Calculations on β-Ga2O3 (C2/m) with Ta on 2.5% of the Ga sites (9.5×10²⁰ cm⁻³) (periodic array of neutral dopants, site beside 6 O, at the undoped r2SCAN lattice, site symmetry m) with r²SCAN (remark: not checked against measurements) yield a mean nearest-neighbor distance of Ta of 2.052 Å, a shortest nearest-neighbor distance of Ta of 1.967 Å, a longest nearest-neighbor distance of Ta of 2.144 Å, a displacement of Ta from the lattice site of 0.04 Å, a magnetic moment per dopant of 0.99 μB and a mean nearest-neighbor distance of the replaced atom in the undoped host of 1.998 Å.
With r²SCAN, we obtain for SnO2 (P42/mnm) with Ta on 2.08% of the Sn sites (5.7×10²⁰ cm⁻³) (periodic array of neutral dopants, at the undoped r2SCAN lattice, site symmetry mmm) (remark: not checked against measurements) a mean nearest-neighbor distance of Ta of 1.997 Å, a shortest nearest-neighbor distance of Ta of 1.994 Å, a longest nearest-neighbor distance of Ta of 2.003 Å, a displacement of Ta from the lattice site of 0.00 Å and a mean nearest-neighbor distance of the replaced atom in the undoped host of 2.064 Å.
Calculations on β-Ga2O3 (C2/m) with substitutional Ta_Ga at a concentration of 3.2×10²¹ cm⁻³ (8.33% of Ga sites) (periodic array of neutral dopants, site beside 6 O, at the undoped r2SCAN lattice, site symmetry m) with r²SCAN (remark: not checked against measurements) yield a mean nearest-neighbor distance of Ta of 2.062 Å, a shortest nearest-neighbor distance of Ta of 1.973 Å, a longest nearest-neighbor distance of Ta of 2.143 Å, a displacement of Ta from the lattice site of 0.05 Å, a magnetic moment per dopant of 1.22 μB and a mean nearest-neighbor distance of the replaced atom in the undoped host of 1.998 Å.